We ran hybrid DFT (HSE06) on substitutional Ni on the Zr site in monoclinic ZrO2 (space group P21/c) (total spin moment of 2 μB in the 0 charge state and 1 μB in the -1 charge state) (remark: the same atoms are lower as another defect; such values missed their lab check) and found that its energy of the effective phonon mode at charge 0, 1D configuration coordinate for the 0/-1 transition is 34 meV, its reorganisation energy λ for q = -1, starting at the q = 0 equilibrium geometry is 1.34 eV, its Huang–Rhys factor on the q = -1 potential energy surface, starting from the q = 0 structure is 31, its energy of the effective phonon mode at charge -1, 1D configuration coordinate for the 0/-1 transition is 38 meV and its emission linewidth at 0 K for electron capture by the 0 charge state is 0.56 eV.

When substitutional Mg on the Hf site adjacent to substitutional Ti on the Hf site in baddeleyite-type HfO2 (total spin moment of 1 μB in the -1 charge state and 0 μB in the -2 charge state) is calculated with DD-r²SCAN (remark: one charge is never the lowest (negative U); such values missed their lab check), the energy of the effective phonon mode at charge -1, 1D configuration coordinate for the -1/-2 transition is 29 meV, the reorganisation energy λ for q = -2, starting at the q = -1 equilibrium geometry is 1.50 eV, the Huang–Rhys factor on the q = -2 potential energy surface, starting from the q = -1 structure is 41, the energy of the effective phonon mode at charge -2, 1D configuration coordinate for the -1/-2 transition is 32 meV and the emission linewidth at 0 K for electron capture by the -1 charge state is 0.57 eV.